Simulation summary

crystal & system & method & remark & one third of the trace of the 11B hyperfine tensor A, atom with the most spin, charge state -1 [MHz] \\
\hline
a Si dangling bond (backed by three C) with B in place of the Si near the interface of SiO2 on the polar faces of 4H-SiC (model 3) & 0.7 Å into the 4H-SiC from interface 1, the Si face, (0001), of 4H-SiC against SiO2 & hybrid DFT (HSE06) & one site in one model; this method missed its lab check & 38.3 \\